First-principles data

We ran r²SCAN on an O atom (neighbours Ga at 1.93 Å (which has 4 O), Zn at 1.94 Å (4 O), Ga at 2.16 Å (4 O), In at 2.17 Å (5 O); 2.1 Å from the defect) at an O vacancy (charge +1; the missing O was bonded to 1 Ga and 2 Zn; nearest metals Zn at 1.8 Å, Ga at 1.8 Å, Zn at 2.3 Å, Zn at 2.6 Å and Zn at 3.2 Å) in InGaZnO4 (amorphous) (remark: not checked against measurements; a learned potential made the glass; it may ionize in a larger cell; this form is never the stable one in HSE06) and found that its isotropic ¹⁷O hyperfine coupling is -63.0 MHz, its principal ¹⁷O hyperfine value (smallest in size) is -53.8 MHz, its principal ¹⁷O hyperfine value (middle in size) is -54.0 MHz and its principal ¹⁷O hyperfine value (largest in size) is -81.1 MHz.